{"compound": "α-gallium nitride", "system": "substitutional carbon on the nitrogen site (C_{N}), sublattice concentration 1/18", "method": "PBEsol", "substitution energy [eV]": 3.75}
{"compound": "W2MoS3Se3", "space_group": "Cm", "method": "r2SCAN+rVV10", "remark": "doubtful", "mean electron effective mass [electron masses]": 0.54}
{"compound": "Na2TaNbO6", "space_group": "R3", "method": "SevenNet-0 (machine-learned potential)", "volume [Å³ per atom]": 12.4}
{"compound": "Nb2TiHfGe8", "space_group": "C222", "method": "r2SCAN", "remark": "doubtful: it includes the strain energy of another functional's geometry", "formation energy [eV per atom]": -0.37}
{"compound": "InAl3PAs2Sb", "space_group": "Amm2", "system": "neutral antimony antisite on the phosphorus site (Sb_{P}), 32 atoms per supercell, pure elements as reference", "method": "PET-OMat-S (machine-learned potential)", "formation energy [eV]": 1.08}
{"compound": "Al6AsP2Sb3", "space_group": "Cm", "method": "PET-OMat-S (machine-learned potential)", "volume [Å³ per atom]": 25.8}
{"compound": "SnHfO4", "space_group": "I4_1md", "system": "(110) facet, 7.2 Å thin film", "method": "r2SCAN", "electron affinity [eV]": 5.14}
{"compound": "ScLaTe", "space_group": "P4/nmm", "system": "(100) facet, 4.4 Å thin film", "method": "PBE", "mean distance to the nearest neighbour [Å]": 3.127, "distance between the film's outermost nuclei [Å]": 2.574, "shortest distance between two atoms [Å]": 3.041}